BaHfCl6 (C2/c)
functional: r2SCAN+rVV10
effective mass of electrons: 3.40 m_e

tetragonal MgRu2Si2 (I4/mmm)
functional: DFT-r2SCAN
minimum Ru–Si interatomic distance: 2.34 Å
minimum Mg–Ru interatomic distance: 3.09 Å

BaAg3 (Pnma)
functional: DFT-r2SCAN
⟨V_Bader⟩(Ba): 28.0 Å^3
⟨V_Bader⟩(Ag): 24.6 Å^3

monoclinic Ra3RhO6 (C2/m)
functional: DFT-r2SCAN
hole effective mass m_h* at 4° to the [10−1] axis: 2.0 m_e
hole effective mass at 25° from the normal to the ab plane: 2.5 m_e
m_h* (∥ b): 4.3 m_e

orthorhombic Y2CuGa3 (Pmm2)
functional: DFT-r2SCAN
⟨V_Bader⟩(Y): 16.1 Å^3
⟨V_Bader⟩(Cu): 19.4 Å^3
⟨V_Bader⟩(Ga): 22.4 Å^3

tetragonal Ta3Ru2Rh (P4/mmm)
functional: DFT-r2SCAN
elastic shear modulus: 85.4 GPa
E: 231 GPa
negative ratio of transverse to axial strain: 0.35
density ρ: 14.9 g/cm^3
K: 260 GPa
universal anisotropy index A^U: 0.19

hexagonal LiErSn (P63mc)
functional: DFT-r2SCAN
plasma frequency ω_p: 1.91 eV
r.m.s. Fermi speed: 4.15 ×10⁵ m/s
resistivity–mean free path product (ρλ): 60.1 ×10⁻¹⁶ Ω m²
min. plasma freq.: 1.69 eV
ω_p,max: 2.01 eV
ρλ product along the best axis: 57.0 ×10⁻¹⁶ Ω m²

aluminate sodalite Ca4Al6O12S
functional: DFT-r2SCAN
V/N: 16.0 A^3/atom

Ni(SO4)2 (R3)
functional: r2SCAN+U shifted to the HSE06 gap
computed absorption edge offset above E_g: 0.03 eV
direct absorption onset at α = 10 μm⁻¹: 1.85 eV
linear absorption coefficient (direct transitions, 589 nm): 14 per μm
theoretical maximum power conversion efficiency of a 0.5 μm thick solar cell from direct absorption: 28.9 %

Ag2Cr2VS6 (C2/m)
functional: r2SCAN shifted to the HSE06 gap
computed absorption edge offset above E_g: 0.22 eV
direct absorption onset at α = 10 μm⁻¹: 1.50 eV
linear absorption coefficient (direct transitions, 589 nm): 10 per μm
theoretical maximum power conversion efficiency of a 0.5 μm thick solar cell from direct absorption: 26.5 %

Li2NpPuF8 (I-4)
functional: DFT-r2SCAN
Np local moment: -3.49 μB
Pu local moment: 4.44 μB

cubic ScRhPdSn (F-43m)
functional: DFT-r2SCAN
elastic modulus c11: 177 GPa
elastic modulus c12: 142 GPa
elastic modulus c44: 70.2 GPa